Calculated properties

Within HSE06 ΔSCF on r2SCAN geometries, a Zn-on-Hf substitution (ZnHf) in hafnium zirconate (Pc) (polar orthorhombic phase, Hf and Zr in alternate (001) planes, charge -2, atom: Zr with 7 O at 1.98 to 2.27 Å, 3.5 Å from the defect) (remark: such values missed their lab check, which had only other elements) is found to have a Zr 3d BE shift vs. pristine crystal of -0.47 eV.

Within r2SCAN ΔSCF, a Si-on-Zr substitution (SiZr) in monoclinic zirconium(IV) oxide (charge 0, atom: Zr with 7 O at 2.02 to 2.28 Å, 3.9 Å from the defect) (remark: such values missed their lab check, which had only other elements) is found to have a Zr 3d BE shift vs. pristine crystal of 0.37 eV, a Zr 3d BE shift due to initial-state effects, relative to the perfect lattice of 0.40 eV and a screening contribution to the Zr 3d binding-energy shift with respect to the pristine crystal of -0.03 eV.

Within PBEsol ΔSCF on r2SCAN geometries, an O vacancy (VO) in zircon (ZrSiO4) (charge +2, atom: Zr with 7 O at 2.01 to 2.29 Å, 2.3 Å from the defect) (remark: such values missed their lab check, which had only other elements) is found to have a Zr 3d BE shift vs. pristine crystal of 0.74 eV.

Within PBEsol ΔSCF on HSE06 geometries, a Zr atom (bonded to 5 O at 1.97 to 2.26 Å and 1 H at 1.97 Å; bonded to the added H; 0.9 Å into the amorphous ZrO2 from the interface) at interstitial H (charge -1; 0.1 Å into the amorphous Al2O3 from the interface) in a stack of a-ZrO2 on a-Al2O3 (remark: atoms' shifts narrowly missed their lab check; one small model of the interface) is found to have a core-level shift (CLS) of Zr 3d from its mean binding energy inside the pristine (defect-free) amorphous ZrO2 of -0.37 eV, a Zr 3d ΔBE (initial-state part, ref. mean BE inside a-ZrO2 without the defect) of -0.43 eV and a final-state contribution to the Zr 3d core-level shift relative to the mean line inside defect-free amorphous ZrO2 of 0.06 eV.

Within PBEsol ΔSCF on HSE06 geometries, a Zr atom (bonded to 7 O at 2.02 to 2.31 Å; 2.2 Å from the defect's centre; 6.3 Å into the orthorhombic Hf0.5Zr0.5O2 from the interface) at an O vacancy (charge +2; 5.7 Å into the orthorhombic Hf0.5Zr0.5O2 from the interface) in a stack of (100)-oriented orthorhombic Hf0.5Zr0.5O2 on amorphous SiO2 (remark: atoms' shifts narrowly missed their lab check; one small model of the interface; the alloy is an ordered stand-in; atoms move off their sites; the defect has rebonded away from its first site) is found to have a core-level Zr 3d binding-energy shift (relative to the mean line inside the orthorhombic Hf0.5Zr0.5O2 without the defect) of 0.40 eV, an initial-state part of the Zr 3d shift (relative to the mean line inside the orthorhombic Hf0.5Zr0.5O2 without the defect) of 0.44 eV and a final-state part of the Zr 3d CLS vs. the mean line in the interior of defect-free o-Hf0.5Zr0.5O2 of -0.04 eV.

Within PBEsol ΔSCF on r2SCAN geometries, a Zr atom (bonded to 6 O at 2.05 to 2.31 Å; 2.2 Å from the defect's centre; 2.8 Å into the orthorhombic Hf0.5Zr0.5O2 from the electrode's outer plane that the polarization points away from) at an O vacancy (1.3 Å outside the electrode's outer plane that the polarization points away from) in a stack of orthorhombic Hf0.5Zr0.5O2 capacitor with TiN(111) electrodes and an excess of 5.6 oxygen atoms per nm² (remark: atoms' shifts narrowly missed their lab check; one small model of the interface; the oxide has a head-to-head domain wall; without the defect, a final state screened by an electron from the metal, up to 1 eV under the poorly screened one; a final state screened by an electron from the metal, up to 1 eV under the poorly screened one) is found to have a Zr 3d BE shift vs. the same atom without the defect of -0.41 eV, a Zr 3d chemical shift due to initial-state effects, relative to the same atom in the defect-free system of -0.23 eV and a final-state (screening) contribution to the Zr 3d binding energy shift relative to the same atom in the defect-free structure of -0.18 eV.

Within PBEsol ΔSCF on r2SCAN geometries, a Zr atom (bonded to 7 O at 2.02 to 2.43 Å; 3.3 Å into the amorphous ZrO2 from the electrode's outer plane) in a stack of sandwich of non-crystalline ZrO2 between TiN(001) slabs (oxygen content raised by 5.2 atoms per nm²) (remark: atoms' shifts narrowly missed their lab check; one small model of the interface; a final state screened by an electron from the metal, up to 1 eV under the poorly screened one; the shift's zero is unsure by a few tenths of an eV) is found to have a ΔEB(Zr 3d) relative to the a-ZrO2 average taken 3–5.5 Å from the metal electrode of 0.13 eV, an initial-state Zr 3d binding-energy shift, referenced to the average in the a-ZrO2 at 3–5.5 Å from the metal of 0.32 eV and a final-state part of the Zr 3d CLS (vs. a-ZrO2 mean, 3–5.5 Å from the metal) of -0.19 eV.

Zr on Si's site next to a vacancy of Si in α-quartz SiO2 (P3221) (charge 0, atom: Zr with 6 O at 1.91 to 2.79 Å, part of the defect) was studied in PBEsol ΔSCF on r2SCAN geometries (remark: such values missed their lab check, which had only other elements), where its Zr 3d BE shift referenced to the zirconium-on-silicon defect with charge 0 equals 0.37 eV.

Within HSE06 ΔSCF on r2SCAN geometries, a Zr–vacancy defect pair (ZrHf–VO) in baddeleyite-type hafnium(IV) oxide (charge 0, on the O site with 4 Hf at 2.14 to 2.25 Å, atom: Zr with 6 O at 2.05 to 2.25 Å, part of the defect) (remark: such values missed their lab check, which had only other elements) is found to have a Zr 3d BE shift referenced to the zirconium-on-hafnium defect with charge 0 of -1.10 eV.

A Zr atom (bonded to 5 O at 2.04 to 2.15 Å and 2 Pt at 2.83 to 3.41 Å; 2.5 Å into the amorphous ZrO2 from the electrode's outer plane) in a stack of Pt(111)/a-ZrO2/Pt(111) was studied in LAK ΔSCF on r2SCAN geometries (remark: atoms' shifts narrowly missed their lab check; one small model of the interface; the shift's zero is unsure by a few tenths of an eV), where its ΔEB(Zr 3d) relative to the a-ZrO2 average taken 3–5.5 Å from the metal electrode equals -0.51 eV.

Within HSE06 ΔSCF on r2SCAN geometries, a Zr–vacancy defect pair (ZrIn–VIn) in c-diindium trioxide (charge -2, on the In site with 6 O at 2.18 Å and the In site with 6 O at 2.13 to 2.23 Å, atom: Zr with 6 O at 1.98 to 2.26 Å, part of the defect) (remark: such values missed their lab check, which had only other elements) is found to have a Zr 3d BE shift referenced to the zirconium-on-indium defect with charge +1 of -1.37 eV.